LAK on r²SCAN geometries gives an In atom (bonded to 6 O at 2.06 to 2.36 Å) in In-Ga-O in the amorphous phase (In:Ga at. ratio 3:1) (quenched, defect-free, sample ID 8) (remark: such values missed their lab check, which had only other elements; a learned potential made the glass) a ¹¹⁵In NMR quadrupolar coupling parameter C_Q of -205 MHz.
LAK on r²SCAN geometries predicts that an In atom (bonded to 6 O; 3.85 Å from the defect) at an O vacancy (charge 0; the missing O was bonded to 4 In; nearest metals In at 1.9 Å, In at 2.2 Å, In at 2.3 Å, In at 2.7 Å and In at 3.9 Å) in amorphous In-Ga-Zn oxide (In:Ga:Zn = 4:1:1) (remark: such values missed their lab check, which had only other elements; a learned potential made the glass) has a ¹¹⁵In NMR quadrupolar coupling parameter C_Q of -197 MHz.
LAK on r²SCAN geometries predicts that an In atom (bonded to 6 O; 2.78 Å from the defect) at interstitial H (charge +1; as a hydroxyl; nearest metals In at 2.5 Å, In at 2.6 Å, In at 2.7 Å, In at 2.8 Å and In at 3.2 Å) in In-Zn-O in the amorphous phase (In:Zn at. ratio 5:1) (remark: such values missed their lab check, which had only other elements; a learned potential made the glass) has a ¹¹⁵In NMR quadrupolar coupling parameter C_Q of 132 MHz.
LAK on r²SCAN geometries gives an In atom (bonded to 6 O at 2.11 to 2.19 Å) in amorphous InGaZnO_x (In/Ga/Zn molar ratio 5/1/6) (quenched, defect-free, sample ID 7) (remark: such values missed their lab check, which had only other elements; a learned potential made the glass) a ¹¹⁵In NMR quadrupolar coupling parameter C_Q of 78 MHz.
DFT-r2SCAN gives an In atom (bonded to 6 O; 3.62 Å from the defect) at an O vacancy (charge 0; the missing O was bonded to 3 In and 1 Ga; nearest metals In at 1.5 Å, Ga at 1.8 Å, In at 2.3 Å, In at 2.4 Å and Zn at 3.0 Å) in amorphous InGaZnO_x (In/Ga/Zn molar ratio 3/1/2) (remark: such values missed their lab check, which had only other elements; a learned potential made the glass; it may ionize in a larger cell) a ¹¹⁵In NMR quadrupolar coupling parameter C_Q of 226 MHz and a ηQ of 0.72.
DFT-r2SCAN predicts that an In atom (bonded to 5 O; to 6 O without the defect; 2.83 Å from the defect) at an O vacancy (charge 0; the missing O was bonded to 4 In; nearest metals In at 1.4 Å, In at 2.0 Å, In at 2.4 Å, In at 2.8 Å and Zn at 3.7 Å) in In-Zn-O in the amorphous phase (In:Zn at. ratio 2:1) (remark: such values missed their lab check, which had only other elements; a learned potential made the glass) has a ¹¹⁵In NMR quadrupolar coupling parameter C_Q of -79 MHz and a ηQ of 0.47.
HSE06 on r²SCAN geometries predicts that an In atom (bonded to 6 O; to 7 O without the defect; 2.26 Å from the defect) at an O vacancy holding one H (charge +1; as H on metal; the missing O was bonded to 2 In and 2 Ga; nearest metals Ga at 1.6 Å, In at 2.2 Å, In at 2.3 Å, Ga at 2.6 Å and Ga at 3.6 Å) in In-Ga-O in the amorphous phase (In:Ga at. ratio 1:1) (remark: such values missed their lab check, which had only other elements; a learned potential made the glass) has a ¹¹⁵In NMR quadrupolar coupling parameter C_Q of -99 MHz.
DFT-r2SCAN gives an In atom (bonded to 6 O; 3.58 Å from the defect) at an O vacancy (charge 0; the missing O was bonded to 1 Ga and 2 Zn; nearest metals Zn at 1.5 Å, Ga at 1.7 Å, Zn at 1.9 Å, Ga at 3.2 Å and In at 3.6 Å) in amorphous InGaZnO_x (In/Ga/Zn molar ratio 1/4/1) (remark: such values missed their lab check, which had only other elements; a learned potential made the glass; includes a lasting rearrangement of the glass) a ¹¹⁵In NMR quadrupolar coupling parameter C_Q of -116 MHz and a ηQ of 0.23.
DFT-r2SCAN predicts that an In atom (bonded to 6 O; 3.53 Å from the defect) at an O vacancy holding one H (charge +1; as H on metal; the missing O was bonded to 2 In and 1 Ga; nearest metals Ga at 1.9 Å, In at 2.1 Å, In at 2.7 Å, In at 3.3 Å and In at 3.5 Å) in In-Ga-O in the amorphous phase (In:Ga at. ratio 2:1) (remark: such values missed their lab check, which had only other elements; a learned potential made the glass) has a ¹¹⁵In NMR quadrupolar coupling parameter C_Q of 101 MHz and a ηQ of 0.18.
LAK on r²SCAN geometries predicts that an In atom (bonded to 6 O; 3.49 Å from the defect) at an O vacancy holding two H (charge 0; as two H on metals; the missing O was bonded to 1 In, 2 Ga and 1 Zn; nearest metals Ga at 2.0 Å, Ga at 2.2 Å, In at 2.3 Å, Zn at 2.8 Å and Ga at 3.4 Å) in amorphous InGaZnO_x (In/Ga/Zn molar ratio 2/3/1) (remark: such values missed their lab check, which had only other elements; a learned potential made the glass) has a ¹¹⁵In NMR quadrupolar coupling parameter C_Q of -253 MHz.
HSE06 on r²SCAN geometries predicts that an In atom (bonded to 5 O; 3.39 Å from the defect) at interstitial H (charge -1; as H on metal; nearest metals In at 1.9 Å, Zn at 2.0 Å, In at 2.2 Å, In at 3.0 Å and In at 3.4 Å) in In-Zn-O in the amorphous phase (In:Zn at. ratio 1:1) (remark: such values missed their lab check, which had only other elements; a learned potential made the glass; usually not the lowest form at this charge; includes a lasting rearrangement of the glass) has a ¹¹⁵In NMR quadrupolar coupling parameter C_Q of -166 MHz.
r²SCAN with semicore states predicts that an In atom (bonded to 6 O at 2.14 to 2.28 Å) in amorphous InGaZnO_x (In/Ga/Zn molar ratio 10/1/1) (quenched, defect-free, sample ID 7) (remark: such values missed their lab check, which had only other elements; a learned potential made the glass) has a ¹¹⁵In NMR quadrupolar coupling parameter C_Q of 184 MHz.